Calculated properties

[PBEsol ΔSCF on r2SCAN+rVV10 geometries] bare, unpassivated amorphous InGaZnO4, surface Ga atom (bonded to 3 O, and to N of the adsorbate; 1.9 Å below the adsorbate-free surface's top heavy atom) beside intact adsorbed Ta(NMe2)5, coverage 0.86 per nm² (remark: its lab check passed, but had no case like this; one small patch, and a learned potential made the glass; partly dissociated, with a bond stretched by over 18%; its calibration, in a metal, may not carry over; at best metastable, as a reacted form is lower; a bond of the surface opens): gallium 2p3/2 ionisation energy referred to the adsorbate-free surface's vacuum level after calibration against a single measured line = 1122.58 eV